Simulation summary

r2SCAN gives a neutral nickel monovacancy (V$_{Ni}$) in NiAg$_2$Cu$_4$ (No. 107) (35-atom simulation cell) an avg. 1NN radial relaxation around the defect (+ outward, − inward) of -0.189 Å and a largest displacement of a host atom of 0.203 Å. PBEsol predicts that a neutral nickel-on-uranium antisite (Ni$_{U}$) in UNiO$_4$ (No. 74) (24-atom simulation cell) has an avg. 1NN radial relaxation around the defect (+ outward, − inward) of -0.038 Å and a largest displacement of a host atom of 0.267 Å. r2SCAN+D3(BJ) predicts that a neutral selenium-on-sulfur antisite (Se$_{S}$) (next to 2 Ta and 1 W) in Ta$_3$WS$_6$Se$_2$ (No. 44) (24-atom simulation cell) has an avg. 1NN radial relaxation around the defect (+ outward, − inward) of 0.050 Å and a largest displacement of a host atom of 0.061 Å. r2SCAN gives a neutral phosphorus monovacancy (V$_{P}$) (site 1 of 2) in ordered Ta$_{0.5}$Nb$_{0.5}$As$_{0.5}$P$_{0.5}$ (No. 1) (24-atom simulation cell) an avg. 1NN radial relaxation around the defect (+ outward, − inward) of 0.024 Å and a largest displacement of a host atom of 0.067 Å. r2SCAN predicts that a neutral cadmium monovacancy (V$_{Cd}$) in ilmenite cadmium metastannate (No. 148) (40-atom simulation cell) has an avg. 1NN radial relaxation around the defect (+ outward, − inward) of 0.091 Å and a largest displacement of a host atom of 0.153 Å. r2SCAN gives a neutral copper monovacancy (V$_{Cu}$) in TaNi$_4$Cu (No. 216) (24-atom simulation cell) an avg. 1NN radial relaxation around the defect (+ outward, − inward) of -0.005 Å and a largest displacement of a host atom of 0.022 Å. r2SCAN predicts that a neutral Ca-on-Ni antisite (site 2 of 4) in Ca3YNi8 (Cm) (36-atom cell) has an avg. 1NN radial relaxation around the defect (+ outward, − inward) of 0.132 Å and a largest displacement of a host atom of 0.139 Å. PBEsol predicts that a neutral selenium monovacancy (V$_{Se}$) (next to 2 Bi and 1 In) in Bi$_2$InSe$_4$Cl (No. 12) (24-atom simulation cell) has an avg. 1NN radial relaxation around the defect (+ outward, − inward) of -0.119 Å and a largest displacement of a host atom of 0.370 Å. r2SCAN predicts that a neutral aluminum monovacancy (V$_{Al}$) in ordered Ga$_{0.75}$Al$_{0.25}$P$_{0.5}$Sb$_{0.5}$ (No. 5) (32-atom simulation cell) has an avg. 1NN radial relaxation around the defect (+ outward, − inward) of -0.201 Å and a largest displacement of a host atom of 0.445 Å. r2SCAN predicts that a neutral Mn vacancy in MnPdP (P4/nmm) (24-atom cell) has an avg. 1NN radial relaxation around the defect (+ outward, − inward) of -0.042 Å and a largest displacement of a host atom of 0.075 Å. r2SCAN gives a neutral titanium monovacancy (V$_{Ti}$) in TiFePd$_4$ (No. 65) (36-atom simulation cell) (remark: doubtful) an avg. 1NN radial relaxation around the defect (+ outward, − inward) of -0.045 Å and a largest displacement of a host atom of 0.094 Å. r2SCAN predicts that a neutral chlorine monovacancy (V$_{Cl}$) in calcium nitride chloride (No. 194) (32-atom simulation cell) has an avg. 1NN radial relaxation around the defect (+ outward, − inward) of -0.012 Å and a largest displacement of a host atom of 0.013 Å. PBEsol gives a neutral Cr vacancy in CuCrO2 (Cmcm) (32-atom cell) an avg. 1NN radial relaxation around the defect (+ outward, − inward) of 0.124 Å and a largest displacement of a host atom of 0.184 Å. r2SCAN predicts that a neutral beryllium monovacancy (V$_{Be}$) (next to 3 S and 1 Se) in Be$_2$Zn$_3$S$_3$Se$_2$ (No. 160) (40-atom simulation cell) has an avg. 1NN radial relaxation around the defect (+ outward, − inward) of 0.137 Å and a largest displacement of a host atom of 0.190 Å. r2SCAN gives a neutral Ru-on-Cu antisite (site 1 of 3) in RuCu3Al8 (C222) (36-atom cell) an avg. 1NN radial relaxation around the defect (+ outward, − inward) of 0.011 Å and a largest displacement of a host atom of 0.046 Å. r2SCAN predicts that a neutral carbon monovacancy (V$_{C}$) (next to 6 W) in Ta$_3$W$_3$C$_2$N$_4$ (No. 156) (48-atom simulation cell) has an avg. 1NN radial relaxation around the defect (+ outward, − inward) of -0.019 Å and a largest displacement of a host atom of 0.028 Å.